With r²SCAN+rVV10 on rescaled rev-vdW-DF2 geometries, we obtain for an atomic F overlayer on the Si-terminated (110) facet of Mo3Si (4.4 F atoms/nm²) (remark: the same calculation in rev-vdW-DF2 missed its lab check on pure metals) a layer adsorption energy per F atom, referenced to HF(g) minus ½ H2(g), exothermic negative of -1.21 eV. Calculations on the Al/Ru-terminated RuAl(110) surface covered by a layer of F atoms (10.5 F atoms/nm²) with BEEF-vdW on rescaled rev-vdW-DF2 geometries (remark: the same calculation in rev-vdW-DF2 missed its lab check on pure metals; metastable, as a structure with a displaced host atom lies over 1 eV lower) yield a layer adsorption energy per F atom, referenced to HF(g) minus ½ H2(g), exothermic negative of -0.87 eV. Calculations on an atomic F overlayer on Mo(100) (10.1 F atoms/nm²) with RPBE on rescaled rev-vdW-DF2 geometries (remark: the same calculation in rev-vdW-DF2 missed its lab check on pure metals) yield a layer adsorption energy per F atom, referenced to HF(g) minus ½ H2(g), exothermic negative of -1.30 eV.